Simulation summary

Zr$_{6}$In$_{3}$CAs$_{2}$ [No. 8] / optB86b-vdW (remark: doubtful: it includes the strain energy of another functional's geometry) / mixing energy relative to Zr$_{2}$InAs and Zr$_{2}$InC in the R3m structure 40.75 meV atom⁻¹